{"compound": "bcc Ta", "method": "DFT (PBE)", "B_0 [GPa]": 197, "lab value": "bulk modulus = 191 GPa (bcc)"}